DFT results

At the rev-vdW-DF2 level, Al(CH3)2 adsorbed on Al/Rh-terminated RhAl(110) precovered with 11.9 F per nm² (1.01 nm² cell) (remark: the surface itself rearranges; the layer rearranges into a lower form than its reference; an adsorbed state may be short-lived; the layer has a lower arrangement that the search missed; may include a further rebuilding of the surface) shows a longest Al-C bond length in the adsorbate of 1.95 Å and a C–H bond length in the adsorbate of 1.10 Å.

According to rev-vdW-DF2, Al(CH₃)₂Cl on the Al-terminated RuAl(100) surface with a precoverage of 3.1 Cp per nm² (in-plane cell area 1.61 nm²) has a longest Al-C bond length in the adsorbate of 1.97 Å and an Al–Cl bond length in the adsorbate of 2.19 Å.